DFT results

β-V2N (space group P-31m) / r²SCAN / phonon-limited resistivity along the most conductive direction at 300 K: 30.49 μΩ-cm
CuCo₇Fe₈ (space group Pm3̄m) / PBEsol / phonon-limited resistivity along the most conductive direction at 300 K: 2.93 μΩ-cm / average transport spin polarization P (phonon scattering only): 94 % / magnitude of the mean phonon-limited current spin polarization: 94 % / max. current spin polarization P_max over all directions (e–ph scattering only): 94 %
Al₁₅ZrTb₄ (space group R3̄m) / r²SCAN / phonon-limited resistivity along the most conductive direction at 300 K: 21.24 μΩ-cm
GaZn₄Cu₃Ni₂ (space group P4/mmm), spin-orbit: if heavy / r²SCAN / phonon-limited resistivity along the most conductive direction at 300 K: 6.09 μΩ-cm / ratio of the resistivity along the least conductive direction to that along the most conductive: 1.27 / phonon-limited resistivity at 77 K from the Ziman formula (r2SCAN, including any spin-orbit correction): 1.21 μΩ-cm / d ln ρ_e-ph/dT at T = 300 K (r2SCAN, SOC-corrected where applicable): 0.353 % per K / electron Drude lifetime τ_D at T = 300 K from r2SCAN, with spin–orbit correction if any: 12.0 fs / plasma energy ħω_p calculated with r2SCAN, including any SOC shift: 7.90 eV
ZrB₂ (space group I4₁/amd) / r²SCAN / phonon-limited resistivity along the most conductive direction at 300 K: 6.01 μΩ-cm / ratio of the resistivity along the least conductive direction to that along the most conductive: 1.06 / electrical resistivity due to phonon scattering at 77 K, calculated with Ziman's formula and the r2SCAN functional: 0.22 μΩ-cm / temperature coefficient of resistivity (TCR) due to electron-phonon scattering at 300 K, calculated with r2SCAN: 0.560 % per K / Drude relaxation time at 300 K (r2SCAN): 116 fs / ħω_p (r²SCAN): 2.60 eV
Ga₂Sc (space group Imma) / r²SCAN / phonon-limited resistivity along the most conductive direction at 300 K: 21.07 μΩ-cm / ratio of the resistivity along the least conductive direction to that along the most conductive: 1.45 / electrical resistivity due to phonon scattering at 77 K, calculated with Ziman's formula and the r2SCAN functional: 3.89 μΩ-cm / temperature coefficient of resistivity (TCR) due to electron-phonon scattering at 300 K, calculated with r2SCAN: 0.365 % per K / Drude relaxation time at 300 K (r2SCAN): 9.8 fs / ħω_p (r²SCAN): 4.36 eV
ZrSi₂ (space group P4₂/nmc) / r²SCAN / phonon-limited resistivity along the most conductive direction at 300 K: 16.32 μΩ-cm / ratio of the resistivity along the least conductive direction to that along the most conductive: 5.24 / electrical resistivity due to phonon scattering at 77 K, calculated with Ziman's formula and the r2SCAN functional: 1.84 μΩ-cm / temperature coefficient of resistivity (TCR) due to electron-phonon scattering at 300 K, calculated with r2SCAN: 0.411 % per K / Drude relaxation time at 300 K (r2SCAN): 20.5 fs / ħω_p (r²SCAN): 3.27 eV
HfZrN2 (space group R-3m) / PBEsol / phonon-limited resistivity along the most conductive direction at 300 K: 12.06 μΩ-cm / ratio of the resistivity along the least conductive direction to that along the most conductive: 1.18 / Ziman resistivity ρ_e-ph at T = 77 K: 1.29 μΩ-cm / temperature coefficient of the phonon-limited resistivity at 300 K: 0.427 % per K / Drude scattering time τ at 300 K: 5.7 fs / ħω_p (PBEsol): 8.23 eV
SnPd₃Mg₆ (space group P4/mmm) / PBEsol / phonon-limited resistivity along the most conductive direction at 300 K: 8.53 μΩ-cm / ratio of the resistivity along the least conductive direction to that along the most conductive: 1.57 / Ziman resistivity ρ_e-ph at T = 77 K: 2.01 μΩ-cm / temperature coefficient of the phonon-limited resistivity at 300 K: 0.348 % per K / Drude scattering time τ at 300 K: 11.4 fs / ħω_p (PBEsol): 6.64 eV
PtFe₃ (space group Pm3̄n) / PBEsol / phonon-limited resistivity along the most conductive direction at 300 K: 6.35 μΩ-cm / average transport spin polarization P (phonon scattering only): 97 % / magnitude of the mean phonon-limited current spin polarization: 97 % / max. current spin polarization P_max over all directions (e–ph scattering only): 97 %
Ir₂Tb₂Ge (space group C2/c) / r²SCAN / phonon-limited resistivity along the most conductive direction at 300 K: 75.95 μΩ-cm
Zr₂ScN₃ (space group I4/mmm), spin-orbit: if heavy / r²SCAN / phonon-limited resistivity along the most conductive direction at 300 K: 12.82 μΩ-cm / ratio of the resistivity along the least conductive direction to that along the most conductive: 1.32 / phonon-limited resistivity at 77 K from the Ziman formula (r2SCAN, including any spin-orbit correction): 1.01 μΩ-cm / d ln ρ_e-ph/dT at T = 300 K (r2SCAN, SOC-corrected where applicable): 0.450 % per K / electron Drude lifetime τ_D at T = 300 K from r2SCAN, with spin–orbit correction if any: 7.2 fs / plasma energy ħω_p calculated with r2SCAN, including any SOC shift: 6.97 eV